Crystal & Space group & System & Functional & Result \\
\hline
trigonal NaTiS$_{2}$ (sodium titanium disulfide) & P-3m1 & - & SCAN+rVV10 & density of states within about 0.2 eV of the Fermi level 0.613 states/eV per atom; mean Fermi velocity 3.106 10⁵ m/s \\
hexagonal Pt$_{5}$Cu & P-6m2 & - & optB88-vdW & density of states within about 0.2 eV of the Fermi level 1.311 states/eV per atom \\
trigonal Hf$_{3}$S$_{4}$Te$_{2}$ & P3m1 & - & r2SCAN+D3(BJ) & density of states within about 0.2 eV of the Fermi level 0.189 states/eV per atom \\
monoclinic Ba$_{4}$SiGe$_{3}$ & Cm & +1.6% uniaxial strain along [010] & GGA-PBEsol & density of states within about 0.2 eV of the Fermi level 0.344 states/eV per atom; energy relative to the unstrained cell 1.408 meV/atom; uniaxial stress, positive in tension 0.895 GPa \\
trigonal AuPd$_{2}$InSn$_{4}$ & P-3m1 & on the lattice of AuCu2InSn4 & HSE & density of states within about 0.2 eV of the Fermi level 0.352 states/eV per atom \\
CoAu2NiIn & P3m1 & on the lattice of CoAu2AgIn & GGA-PBEsol & density of states within about 0.2 eV of the Fermi level 1.303 states/eV per atom; spin polarisation near the Fermi level -60.03 %; largest spin moment on one atom 1.453 μB \\
YRu3B2 & P6/mmm & - & HSE & density of states within about 0.2 eV of the Fermi level 0.516 states/eV per atom \\
epsilon-dititanium nitride & P4$_{2}$/mnm & - & GGA-PBEsol & density of states within about 0.2 eV of the Fermi level 0.483 states/eV per atom; shear modulus (Hill average) 128.2 GPa; Young's modulus (Hill average) 321.9 GPa; elastic constant C11 324.6 GPa; elastic constant C12 206.2 GPa; elastic constant C13 113.8 GPa \\